Calculated properties

We ran MACE-MPA-0 (machine-learned potential) on Te substituting for Mg in MgCu2SiS4 in Pmn21 (1 in 4) and found that its substitution energy is 4.23 eV.
We ran r2SCAN+rVV10 on a copper-for-manganese substitution in scandium manganese germanide (Sc2MnGe2) in P4/mbm (1 out of 6) (remark: not the ground state) and found that its substitution energy is 0.38 eV.
We ran HSE06 on Cu substituting for Rh in SrRhNiGa2 in I-4m2 (1 in 5) and found that its substitution energy is 1.78 eV.
We ran HSE06 on a copper-for-palladium substitution (next to 4 Ag and 8 Pd) in intermetallic Pd4Ag in C2/m (1 out of 28) (remark: doubtful: it includes the strain energy of another functional's geometry) and found that its substitution energy is -0.32 eV.
We ran HSE06 on a hafnium-for-zirconium substitution in WC-type TeZr (1 out of 18) and found that its substitution energy is 0.52 eV.
We ran r2SCAN+rVV10 on Mn substituting for Co in CuCoGaO4 in Imma (1 in 4) (remark: not the ground state; doubtful) and found that its substitution energy is -1.84 eV.
We ran HSE06 on a copper-for-mercury substitution (site 3 of 5) in cadmium mercury telluride (CdHg5Te6) in P1 (1 out of 10) (remark: doubtful: it includes the strain energy of another functional's geometry) and found that its substitution energy is 0.60 eV.
We ran PET-OMat-S (machine-learned potential) on a sulfur-for-bromine substitution in BrEuI in Pnma (1 out of 8) and found that its substitution energy is 0.55 eV.
When a magnesium-for-indium substitution in intermetallic Au3InBi2 in C2/m (1 out of 6) is calculated with HSE06, the substitution energy is -0.35 eV.
We ran LDA on a silicon-for-phosphorus substitution (site 2 of 3) in Ga4NP3 in R3m (1 out of 12) (remark: doubtful: it includes the strain energy of another functional's geometry) and found that its substitution energy is 1.69 eV.
When a zirconium-for-yttrium substitution (next to 1 Bi, 2 P and 3 Te) in BiP2Te3Y6 in P-1 (1 out of 18) is calculated with HSE06, the substitution energy is 1.45 eV.
We ran MACE-MPA-0 (machine-learned potential) on a ruthenium-for-tellurium substitution in β-O3Te (1 out of 8) and found that its substitution energy is 1.38 eV.